Computed values

Task: estimate the LDA result for a neutral vacant oxygen site in calcite calcium carbonate (space group R-3c) (40-atom simulation cell, with respect to the elemental phases) (remark: doubtful: it includes the strain energy of another functional's geometry).
Answer: formation enthalpy 5.52 eV

Q: What does SevenNet-l3i5 (machine-learned potential) give for a sheet of VSnS4 (space group C2/m) (1 layer) (remark: doubtful: it includes the strain energy of another functional's geometry)?
A: The enthalpy of formation is -0.55 eV atom⁻¹.

Q: What does PET-OMat-S (machine-learned potential) give for tetragonal ordered SrHf0.5Zr0.5O3 (space group P4/mmm)?
A: The bulk modulus B is 157 GPa.

Task: estimate the r2SCAN+D3(BJ) result for Pb substituting for In in InGaSe2 (space group P-3m1) (1 in 8) (remark: doubtful: the moment doesn't fit the electron count, so bands are partly filled on this k-mesh).
Answer: net spin magnetic moment per cell 0.757 μB and highest spin magnetic moment among all atomic sites 0.120 μB

Q: What does GGA-PBEsol give for hexagonal ordered Hf0.5Zr0.5N (space group P-6m2)?
A: The mean density of states in a window of roughly ±0.2 eV centred on EF is 0.281 states/eV per atom.

Q: What does GGA-PBEsol give for a neutral vanadium antisite on the titanium site (site 1 of 2) in monoclinic Ti3VO8 (space group C2/m) (36-atom host supercell)?
A: The mean density of states in a window of roughly ±0.4 eV centred on EF is 0.328 states/eV per atom, the spin polarization ratio near the Fermi energy is 83.43 %, the net spin magnetic moment per cell is 3.999 μB and the highest spin magnetic moment among all atomic sites is 0.805 μB.

Q: What does PET-OMat-S (machine-learned potential) give for orthorhombic In5Al2P6As (space group Imm2)?
A: The enthalpy of formation is -0.32 eV atom⁻¹.

Task: estimate the PET-OMat-S (machine-learned potential) result for the trigonal CrFe2 (10-10) surface (space group P-3m1) (t_film = 10.3 Å).
Answer: specific surface energy 2.86 J/m^2